We ran r2SCAN+rVV10 on C16H12NiO12 (space group No. 2) and found that its magnetic moment at the Ni site is 1.69 μ_B.